At the r2SCAN meta-GGA level, a (101̄0)-cut slab of NiTi₆As₂ (film thickness ~12 Å, plane indexed on the ordered lattice, Hf replacing the outermost Ti atoms) shows a density of states within about 0.2 eV of the Fermi level of 0.693 states/eV per atom, a spin polarisation near the Fermi level of 5.30 % and a largest spin moment on one atom of 0.374 μB.
According to r2SCAN meta-GGA, the (100) surface of NiAg2Cu4 in I4mm (6.9 Å film) has a density of states within about 0.2 eV of the Fermi level of 0.430 states/eV per atom.
According to r2SCAN meta-GGA, the Al₂IrCr(110) surface in Fm3̄m (6.4-Å-thick slab) has a density of states within about 0.2 eV of the Fermi level of 0.464 states/eV per atom and a largest spin moment on one atom of 3.737 μB.
According to r2SCAN meta-GGA, the CuAu₂(010) surface in Pnma (8.0-Å-thick slab) has a density of states within about 0.2 eV of the Fermi level of 0.337 states/eV per atom.
At the DFT (PBEsol) level, Sn₂Au₃ in Fdd2 shows a density of states within about 0.2 eV of the Fermi level of 0.294 states/eV per atom.
At the HSE06 hybrid DFT level, the Ni₂PtCo₃(110) surface in C2/m (9.7-Å-thick slab) shows a density of states within about 0.2 eV of the Fermi level of 0.286 states/eV per atom, a spin polarisation near the Fermi level of -8.14 % and a largest spin moment on one atom of 2.390 μB.
At the WC level, the (010) surface of Hf2NbAl in Cmcm (14.8 Å film) shows a density of states within about 0.2 eV of the Fermi level of 1.069 states/eV per atom.
According to optB88-vdW, the GaIn₂Mg(110) surface in I4̄m2 (4.4-Å-thick slab) (remark: doubtful) has a density of states within about 0.2 eV of the Fermi level of 0.488 states/eV per atom.
At the optPBE-vdW level, the (100) surface of Ti2NiAl in I4/mmm (8.2 Å film) shows a density of states within about 0.2 eV of the Fermi level of 1.027 states/eV per atom.
At the r2SCAN+SOC level, the (100) surface of ZrTaC2 in P4/nmm (9.6 Å film) (remark: doubtful) shows a density of states within about 0.2 eV of the Fermi level of 0.387 states/eV per atom.
According to DFT (PBEsol), the Sn₅Te₆(110) surface in C2/m (6.2-Å-thick slab) has a density of states within about 0.2 eV of the Fermi level of 0.488 states/eV per atom.
At the r2SCAN meta-GGA level, the Al₂CuTi(112̄0) surface in R3̄m (5.6-Å-thick slab) shows a density of states within about 0.2 eV of the Fermi level of 0.659 states/eV per atom.
According to HSE06 hybrid DFT, BiInMg₂ in Pmmn (remark: doubtful) has a density of states within about 0.2 eV of the Fermi level of 0.373 states/eV per atom.
At the SOGGA level, the Zn₂CuMgSe₄(100) surface in I4̄2m (14.0-Å-thick slab) shows a density of states within about 0.2 eV of the Fermi level of 0.396 states/eV per atom.
At the HSE06 hybrid DFT level, the AlGa₃Ag(101̄0) surface in P6₃mc (10.2-Å-thick slab) (remark: doubtful) shows a density of states within about 0.2 eV of the Fermi level of 0.289 states/eV per atom.
At the r2SCAN meta-GGA level, InPd₂La₃Mg₃ in P6̄2m shows a density of states within about 0.2 eV of the Fermi level of 0.585 states/eV per atom.